DFT results

We ran rev-vdW-DF2//r2SCAN+rVV10 on the reaction Si-H* + HfCpCl3 → Si-HfCl3* + CpH (HfCpCl3 = trichloro(cyclopentadienyl)hafnium) on 2×1-reconstructed Si(100) with both atoms of each dimer terminated by one H apiece (supercell area of 1.18 nm²) (remark: r2SCAN+rVV10 missed its lab check on barriers; the saddle may be that of another motion) and found that its activation barrier from the adsorbed state is 1.88 eV and its TS energy relative to separated reactants is 1.43 eV.
When the reaction O-AlEt2* → O-Al(CH2CH2)* + C2H6 (hydrogen transfer between ligands; following O-H* + AlEt3 → O-AlEt2* + C2H6; the grafted Al is bonded to one O and one OH of the surface) on alpha-cristobalite SiO<sub>2</sub> (101) surface, single silanol coverage 4.9 /nm² (surface supercell of 1.63 nm²) is calculated with r2SCAN+rVV10 (remark: not checked against measurements; a lower path may exist), the reaction barrier is 2.96 eV and the ΔE‡_rev (adsorbed products) is 1.38 eV.